At the ωB97M-V without VV10//ωB97X-D3(BJ) level, gaseous CH2tBu (name: neopentyl radical) (remark: not checked against measurements) shows a mean static electronic polarizability of 9.77 Å³.